Calculated properties

rev-vdW-DF2 predicts that Ag₅Sn [R32, rhombohedral] has a DOS within ~0.4 eV of EF of 0.281 states/eV per atom.

rev-vdW-DF2 predicts that a silver-for-aluminum substitution (Ag_Al) in Ta₄AlC₃ MAX phase (16.7% Ag) has a DOS within ~0.4 eV of EF of 0.261 states/eV per atom.

vdW-DF-cx gives YPt₂Ge [Pnma, orthorhombic] a DOS within ~0.4 eV of EF of 0.359 states/eV per atom.

HSE06 gives O substituting for N in Ca3MgN [Pm-3m] (1 in 7) a DOS within ~0.4 eV of EF of 0.477 states/eV per atom.

r2SCAN predicts that NbCrP [P31m, trigonal] has a DOS within ~0.4 eV of EF of 0.701 states/eV per atom and a largest local magnetic moment (spin contribution) of 0.000 Bohr magnetons.

r2SCAN gives TaRu₆Ga₅ [Cmmm, orthorhombic] a DOS within ~0.4 eV of EF of 0.617 states/eV per atom.

WC predicts that hexagonal copper monosulfide has a DOS within ~0.4 eV of EF of 0.329 states/eV per atom.

HSE06 predicts that Mn substituting for Rh (4-fold site) in La2Rh3CuAl4 [P-4m2] (1 in 12) has a DOS within ~0.4 eV of EF of 0.571 states/eV per atom, a near-EF spin polarization of 2.63 %, a cell spin magnetic moment of 3.65 Bohr magnetons and a largest local magnetic moment (spin contribution) of 4.313 Bohr magnetons.

MS-PBEl predicts that a calcium-for-hafnium substitution (Ca_Hf) in hafnium disilicide [C2/c, monoclinic] (1 in 10) has a DOS within ~0.4 eV of EF of 0.193 states/eV per atom.

LDA predicts that an arsenic-for-antimony substitution (As_Sb) in Ti₂SbS [R3m, rhombohedral] (1 in 16) has a DOS within ~0.4 eV of EF of 0.717 states/eV per atom.

HSE06 gives a calcium-for-vanadium substitution (Ca_V) in B2 VRu [Pm3̄m, cubic] (1 in 16) a DOS within ~0.4 eV of EF of 0.855 states/eV per atom.

r2SCAN gives La₂PtNiZn₄ [Amm2, orthorhombic] a DOS within ~0.4 eV of EF of 0.438 states/eV per atom.

AM05 gives Y₆AsPSb₄ [Cmmm, orthorhombic] a DOS within ~0.4 eV of EF of 0.138 states/eV per atom.

PBEsol gives a neutral O vacancy in Sr2CuO2ClI [I4mm] (35-atom cell) a DOS within ~0.4 eV of EF of 0.108 states/eV per atom.

HSE06 predicts that a neutral missing zinc atom (V_Zn) (4-fold site) in LaZn₃Si [I4mm, tetragonal] (25-atom cell) has a DOS within ~0.4 eV of EF of 0.270 states/eV per atom.

r2SCAN+SOC gives Ge substituting for Al (site 1 of 3) in RuCu4Al10 [I4/mmm] (1 in 20) a DOS within ~0.4 eV of EF of 0.344 states/eV per atom.

rVV10 predicts that neutral selenium on the tungsten site (Se_W) (site 1 of 2) in Ta₂W₂S₃Se₅ [P3m1, trigonal] (48-atom cell) has a DOS within ~0.4 eV of EF of 0.438 states/eV per atom.

r2SCAN-L gives TiIr2Ga [I4/mmm] a DOS within ~0.4 eV of EF of 0.266 states/eV per atom.

r2SCAN gives NbPtCuNi₃ [R3m, rhombohedral] (remark: doubtful: the average over energy may be far from the value at the Fermi level itself, and can even change the other way) a DOS within ~0.4 eV of EF of 0.644 states/eV per atom.

HSE06 predicts that Cr₄AuGeC₂ [P6̄m2, hexagonal] (remark: doubtful: a missing or small moment may come from starting with too little spin, or none) has a DOS within ~0.4 eV of EF of 0.556 states/eV per atom.

SG4 gives Nb substituting for Hf in HfTiInAl [P4mm] (1 in 8) a DOS within ~0.4 eV of EF of 0.740 states/eV per atom.

r2SCAN predicts that HfTiCu₂Ge₄ [P4mm, tetragonal] has a DOS within ~0.4 eV of EF of 0.391 states/eV per atom.

rVV10 predicts that a neutral H interstitial in YSb4Te7 [P-3m1] (36-atom cell) has a DOS within ~0.4 eV of EF of 0.347 states/eV per atom.

HSEsol gives La2TiZnBiAsO2 [I212121] a DOS within ~0.4 eV of EF of 0.383 states/eV per atom.

PBEsol predicts that Ni substituting for Ru in TaMoRu3Pt3 [P-6m2] (1 in 9) has a DOS within ~0.4 eV of EF of 0.628 states/eV per atom.

PBEsol gives a neutral Ge vacancy (site 2 of 2) in Zr2Ge [P31m] (27-atom cell) a DOS within ~0.4 eV of EF of 0.823 states/eV per atom.

r2SCAN predicts that a vanadium-for-titanium substitution (site 2 of 2) in CaTi₃Bi₄ [Fmmm, orthorhombic] (1 in 12) has a DOS within ~0.4 eV of EF of 0.442 states/eV per atom.

HSE06 predicts that the neutral hydrogen interstitial (Hᵢ) in Ba₂CuO₄ [I4/mmm, tetragonal] (35-atom cell) (remark: doubtful: the average over energy may be far from the value at the Fermi level itself, and can even change the other way) has a DOS within ~0.4 eV of EF of 0.115 states/eV per atom.

LDA predicts that Ca₂MgGa₃Al₄ [P4̄m2, tetragonal] has a DOS within ~0.4 eV of EF of 0.305 states/eV per atom.

r2SCAN gives an aluminum-for-magnesium substitution (Al_Mg) in MgMoPt₆ [P4/mmm, tetragonal] (1 in 4) a DOS within ~0.4 eV of EF of 0.668 states/eV per atom.

HSE06 predicts that a nickel-for-vanadium substitution (Ni_V) (12-fold site) in V₃B₂ [P4/mbm, tetragonal] (8.33% Ni) has a DOS within ~0.4 eV of EF of 0.338 states/eV per atom.

r2SCAN+rVV10 gives RuIr₃ [Pm3̄m, cubic] a DOS within ~0.4 eV of EF of 0.855 states/eV per atom.